Computed values

Ba3B2Te6 [R-3c]; diffusion Monte Carlo on cohesion (with LDA's fixed nodes); cohesive energy by diffusion Monte Carlo 3.95 eV per atom
Al2(CN2)3 [#167]; diffusion Monte Carlo on cohesion (with LDA's fixed nodes); cohesive energy by diffusion Monte Carlo 5.84 eV per atom
Be8SiC5 [#115]; diffusion Monte Carlo on cohesion (with LDA's fixed nodes); cohesive energy by diffusion Monte Carlo 5.23 eV per atom
Ba2Sb2O5 [Pnma]; diffusion Monte Carlo on cohesion (with LDA's fixed nodes); cohesive energy by diffusion Monte Carlo 4.79 eV per atom
Sr2Sc2B4O11 [P-1]; diffusion Monte Carlo on cohesion (with LDA's fixed nodes); cohesive energy by diffusion Monte Carlo 6.64 eV per atom
NaSbN2 [I-42d]; diffusion Monte Carlo on cohesion (with LDA's fixed nodes); cohesive energy by diffusion Monte Carlo 3.36 eV per atom
IF3 [Pnma]; diffusion Monte Carlo on cohesion (with LDA's fixed nodes); cohesive energy by diffusion Monte Carlo 2.17 eV per atom
BeAlAsTe [#160]; diffusion Monte Carlo on cohesion (with LDA's fixed nodes); cohesive energy by diffusion Monte Carlo 3.60 eV per atom
SiBr4 [#60]; diffusion Monte Carlo on cohesion (with LDA's fixed nodes); cohesive energy by diffusion Monte Carlo 3.01 eV per atom
Be6P3N [Ia-3]; diffusion Monte Carlo on cohesion (with LDA's fixed nodes); cohesive energy by diffusion Monte Carlo 3.81 eV per atom
Y2Zr5O13 [P1]; diffusion Monte Carlo on cohesion (with LDA's fixed nodes); cohesive energy by diffusion Monte Carlo 7.58 eV per atom
B2O3 [#60]; diffusion Monte Carlo on cohesion (with LDA's fixed nodes); cohesive energy by diffusion Monte Carlo 6.67 eV per atom; vs lab value: B2O3 (phase not stated): cohesive energy = 754.43 kcal/mol (single crystal, atomization enthalpy at 298.15 K)